{"compound": "Ta₂S", "system": "chlorine on the sulfur site in a sheet, 1/8 substitution", "method": "optB88-vdW", "remark": "doubtful: it includes the strain energy of another functional's geometry", "energy of substitution [eV]": 0.63}
{"compound": "InS", "space_group": "Pnnm", "system": "Ni substituting for S, 1 in 16", "method": "HSE06", "energy of substitution [eV]": 2.54}
{"compound": "Ti₃Co₂Cu₃", "space_group": "P6̄2m, no. 189", "system": "gold on the copper site, 1/9 substitution", "method": "LDA", "remark": "doubtful: it includes the strain energy of another functional's geometry", "energy of substitution [eV]": -0.76}
{"compound": "HfZr₅N₆", "space_group": "P6̄m2, no. 187", "system": "scandium on the zirconium site (site 1 of 3), 1/20 substitution", "method": "HSE06", "remark": "doubtful", "energy of substitution [eV]": -0.08}
{"compound": "Pd₂Au₃Cu", "space_group": "C2/m, no. 12", "system": "cadmium on the palladium site (site 1 of 3), 1/12 substitution", "method": "vdW-DF-cx", "remark": "doubtful: it includes the strain energy of another functional's geometry", "energy of substitution [eV]": -0.66}
{"compound": "Ti₅Al₂C₃ MAX phase", "system": "zinc on the aluminum site, 1/8 substitution", "method": "r²SCAN", "energy of substitution [eV]": 0.73}
{"compound": "LiAlSi₂O₆", "space_group": "C222, no. 21", "system": "fluorine on the oxygen site (3-fold site), 1/18 substitution", "method": "PBEsol+D3(BJ)", "remark": "doubtful: it includes the strain energy of another functional's geometry", "energy of substitution [eV]": 3.36}
{"compound": "Ca₂TiRh₄As₃", "space_group": "P4̄m2, no. 115", "system": "phosphorus on the arsenic site (4-fold site), 1/9 substitution", "method": "HSE06", "energy of substitution [eV]": -0.24}
{"compound": "Sc₃PdAl₃Si₂", "space_group": "P31m, no. 157", "system": "arsenic on the silicon site, 1/6 substitution", "method": "PBEsol", "energy of substitution [eV]": -0.23}
{"compound": "Ir₃Co", "space_group": "P6̄m2, no. 187", "system": "aluminum on the cobalt site, 1/9 substitution", "method": "PBEsol", "energy of substitution [eV]": -1.51}
{"compound": "Mg5GaSn", "space_group": "P4/mmm", "system": "Hg substituting for Ga, 1 in 8", "method": "r2SCAN+SOC", "energy of substitution [eV]": -0.41}
{"compound": "InAl₅P₆", "space_group": "C222, no. 21", "system": "silicon on the phosphorus site (next to 3 Al and 1 In), 1/12 substitution", "method": "LAK", "remark": "doubtful: it includes the strain energy of another functional's geometry", "energy of substitution [eV]": 2.76}